r²SCAN+rVV10 predicts that the (001) surface of Cu2BeSnS4 (space group I-42m) has a semilocal electron affinity of 4.37 eV and a semilocal ionisation energy of 4.71 eV.
r²SCAN+rVV10 gives the (1 2 1) surface of scandium orthoaluminate perovskite (space group Pnma) (remark: about 0.5 eV less on a face of like energy) a semilocal electron affinity of 2.46 eV and a semilocal ionisation energy of 7.65 eV.
r²SCAN+rVV10 gives the (100) surface of IrP2 (space group P21/c) a semilocal electron affinity of 4.70 eV and a semilocal ionisation energy of 5.47 eV.
r²SCAN+rVV10 predicts that the (0001) surface of In6IrO12 (space group R-3) has a semilocal electron affinity of 5.78 eV and a semilocal ionisation energy of 6.62 eV.
r²SCAN predicts that the (0 1 0) surface of pyroxene-type BiGaO3 has a semilocal electron affinity of 2.44 eV and a semilocal ionisation energy of 4.82 eV.
r²SCAN+rVV10 predicts that the (0 0 1) surface of CuNb3O8 (space group P21/c) has a semilocal electron affinity of 5.77 eV and a semilocal ionisation energy of 6.61 eV.
r²SCAN+rVV10 predicts that the (2 1 -3) surface of BGGS (BaGa2GeS6) (space group P1) (remark: from the mean of two faces 0.4 eV apart; a learned potential puts a cut that couldn't be used 0.18 J/m² lower) has a semilocal electron affinity of 3.60 eV and a semilocal ionisation energy of 6.64 eV.
r²SCAN+rVV10 gives the (2 1 0) surface of alpha-cesium fluorosulfinate a semilocal electron affinity of 1.43 eV and a semilocal ionisation energy of 6.35 eV.
r²SCAN+rVV10 gives the (1 0 0) surface of Ag2SnTe2S (space group Cmc21) a semilocal electron affinity of 4.69 eV and a semilocal ionisation energy of 4.95 eV.
r²SCAN+rVV10 gives the (0 0 1) surface of post-perovskite magnesium metagermanate (remark: from the mean of two faces 1.6 eV apart; about 1.8 eV less on a face of like energy) a semilocal electron affinity of 3.89 eV and a semilocal ionisation energy of 7.58 eV.
r²SCAN+rVV10 gives the (110) surface of Al4Sb3As (space group P-43m) a semilocal electron affinity of 3.88 eV and a semilocal ionisation energy of 5.12 eV.
r²SCAN+rVV10 predicts that the (01-12) surface of CaSnF6 (space group R-3) has a semilocal electron affinity of 3.98 eV and a semilocal ionisation energy of 10.58 eV.
r²SCAN+rVV10 gives the (0 0 1) surface of Ag2HgSiSe4 (space group I-42m) a semilocal electron affinity of 4.64 eV and a semilocal ionisation energy of 5.04 eV.
r²SCAN+rVV10 predicts that the (0 1 0) surface of VAsO4 (space group Pbcn) (remark: a learned potential puts a cut that couldn't be used 0.06 J/m² lower; the crystal distorts in a learned potential) has a semilocal electron affinity of 5.77 eV and a semilocal ionisation energy of 8.60 eV.
r²SCAN+rVV10 predicts that the (1 0 0) surface of K2AgP (space group Cmcm) has a semilocal electron affinity of 0.60 eV and a semilocal ionisation energy of 2.04 eV.
r²SCAN+rVV10 predicts that the (0 1 0) surface of CuCdGaS3 (space group Cm) has a semilocal electron affinity of 4.35 eV and a semilocal ionisation energy of 5.02 eV.
r²SCAN+rVV10 gives the (11-20) surface of CaGa2As2O7 (space group R32) (remark: about 1.4 eV less on a face of like energy; a learned potential puts a cut that couldn't be used 0.07 J/m² lower) a semilocal electron affinity of 2.34 eV and a semilocal ionisation energy of 6.66 eV.
r²SCAN+rVV10 predicts that the (1 1 0) surface of CaCdO2 (space group P4/mmm) has a semilocal electron affinity of 3.31 eV and a semilocal ionisation energy of 4.31 eV.
r²SCAN+rVV10 gives the (001) surface of InAsSe (space group Pnma) a semilocal electron affinity of 4.39 eV and a semilocal ionisation energy of 5.27 eV.
r²SCAN+rVV10 predicts that the (100) surface of RbTlO (space group C2/m) has a semilocal electron affinity of 2.00 eV and a semilocal ionisation energy of 3.54 eV.
r²SCAN+rVV10 gives the (0 0 1) surface of NaIn(SeO4)2 (space group C2/m) a semilocal electron affinity of 3.42 eV and a semilocal ionisation energy of 6.68 eV.
r²SCAN predicts that the (1 1 0) surface of Sr2MgTeO6 (space group C2/m) (remark: about 2.2 eV more on a face of like energy) has a semilocal electron affinity of 1.01 eV and a semilocal ionisation energy of 4.69 eV.
r²SCAN+rVV10 gives the (0 1 0) surface of NaBiO2 (space group C2/c) a semilocal electron affinity of 2.75 eV and a semilocal ionisation energy of 4.15 eV.
r²SCAN+rVV10 gives the (0 1 0) surface of columbite-type magnesium metaniobate (remark: about 0.7 eV less on a face of like energy) a semilocal electron affinity of 3.70 eV and a semilocal ionisation energy of 7.81 eV.
r²SCAN+rVV10 gives the (100) surface of Zn2GaO2N (space group Cmc21) a semilocal electron affinity of 4.34 eV and a semilocal ionisation energy of 5.87 eV.
r²SCAN+rVV10 gives the (0001) surface of MgGeI2Br2 (space group R-3m) a semilocal electron affinity of 4.20 eV and a semilocal ionisation energy of 6.54 eV.
r²SCAN+rVV10 gives the (1 0 0) surface of GeSeS (space group P21/c) a semilocal electron affinity of 4.21 eV and a semilocal ionisation energy of 6.07 eV.
r²SCAN predicts that the (110) surface of CuZn2InSe4 (space group I-42m) has a semilocal electron affinity of 4.60 eV and a semilocal ionisation energy of 5.29 eV.
r²SCAN+rVV10 gives the (11-20) surface of calcium monoaluminate (CaAl2O4) (space group P6322) (remark: about 1.7 eV less on a face of like energy; a learned potential puts a cut that couldn't be used 0.34 J/m² lower; the crystal distorts in a learned potential) a semilocal electron affinity of 3.63 eV and a semilocal ionisation energy of 7.33 eV.
r²SCAN+rVV10 gives the (11-20) surface of CdGaAsS (space group R3m) a semilocal electron affinity of 4.43 eV and a semilocal ionisation energy of 5.46 eV.
r²SCAN gives the (100) surface of Ba2Sn3O8 (space group C2/m) a semilocal electron affinity of 0.38 eV and a semilocal ionisation energy of 3.23 eV.
r²SCAN+rVV10 gives the (1 1 0) surface of pyrochlore terbium titanate (remark: 4f levels left out) a semilocal electron affinity of 3.04 eV and a semilocal ionisation energy of 6.34 eV.